Computed values

1. NbLi4S2Cl3 [R3m, rhombohedral]: r²SCAN ε_∞ (r2SCAN) 6.45
2. Pb2TlBr5 [I4/mcm, tetragonal]: r²SCAN ε_∞ (r2SCAN) 5.45
3. Cu3PS4 [Pmn21]: r²SCAN ε_∞ (r2SCAN) 8.66
4. hexagonal Rb2GeF6 [P63mc, hexagonal]: r²SCAN ε_∞ (r2SCAN) 2.02
5. Ba2RhH5 [Pmn21]: r²SCAN ε_∞ (r2SCAN) 6.40
6. CaAg2GeS4 [I222]: r²SCAN ε_∞ (r2SCAN) 6.28
7. wurtzite MgSe: r²SCAN ε_∞ (r2SCAN) 4.24 [experiment: MgSe (rock salt, Fm-3m): electronic permittivity = 5.9]
8. GaBeBS4 [I-4, tetragonal]: r²SCAN ε_∞ (r2SCAN) 5.99
9. Pd3P2S8 [P-3m1]: r²SCAN ε_∞ (r2SCAN) 6.45
10. YLu3Li4O8 [P-4m2, tetragonal]: r²SCAN ε_∞ (r2SCAN) 3.62
11. InMg3NaTe5 [P3m1, trigonal]: r²SCAN ε_∞ (r2SCAN) 6.30
12. Hf3Y4O12 [P-1, triclinic]: r²SCAN ε_∞ (r2SCAN) 4.08